First-principles data

Calculations on KLiPdF₆ (space group #149) with RPA@r²SCAN yield a formation enthalpy of -2.2 eV atom⁻¹.
With RPA@r²SCAN, we obtain for HfGe5N8 (space group F-43m) a formation enthalpy of -0.2 eV atom⁻¹.
With optB88-vdW, we obtain for In₃GaAl₂Sb₆ (space group #25) (remark: doubtful: it includes the strain energy of another functional's geometry) a formation enthalpy of -0.1 eV atom⁻¹.
Calculations on RbY₂AgS₄ (space group #187) with BEEF-vdW yield a formation enthalpy of -1.7 eV atom⁻¹.